a-TiO₂ slab with 4.1 surface OH per nm², tricarbonyl(trimethylenemethane)ruthenium adsorbed on a full inhibitor layer of acetylacetone (enol) (bound by Hacac + OH* → C5H7O2* + H2O; 2.0 per nm²), cell footprint 1.46 nm², gas pressure set to 10 Pa / transition-state theory on HSE06-D3(BJ)//r²SCAN+rVV10 (remark: not checked against measurements; one patch of a glass that a learned potential made; with estimated vibrations) / log10 of the equilibrium fractional coverage by the intact molecule at 250 °C, ignoring reactions: -5.5
Cu (100), bare, HfCl4 adsorbed on a full inhibitor layer of aniline (bound by aniline → C6H6N* + ½ H2; 3.9 per nm²), less one molecule per cell,, cell footprint 1.01 nm², gas pressure set to 10 Pa / transition-state theory on optB88-vdW//r²SCAN+rVV10 (remark: not checked against measurements; the inhibitors move aside, over an unknown barrier; with estimated vibrations) / log10 of the equilibrium fractional coverage by the intact molecule at 250 °C, ignoring reactions: 0.0
amorphous HfO2 with 6.7 OH per nm², dimethylbis(methylcyclopentadienyl)hafnium adsorbed on a full inhibitor layer of acetic acid (bound by AcOH + OH* → C2H3O2* + H2O; 6.7 per nm²), 1.19 nm² cell, gas at 10 Pa / transition-state theory on r²SCAN+rVV10 (remark: not checked against measurements; one patch of a glass that a learned potential made; with estimated vibrations) / log10 of the equilibrium fractional coverage by the intact molecule at 250 °C, ignoring reactions: -7.3
bare Ru(0001), (cyclopentadienyl)tris(dimethylamido)hafnium adsorbed on a full inhibitor layer of hexafluoroacetylacetone (enol) (bound by Hhfac → C5HO2F6* + ½ H2; 2.5 per nm²), less one molecule per cell,, 1.57 nm² cell, gas at 10 Pa / transition-state theory on rev-vdW-DF2//r²SCAN+rVV10 (remark: not checked against measurements; with estimated vibrations) / log10 of the equilibrium fractional coverage by the intact molecule at 250 °C, ignoring reactions: 0.0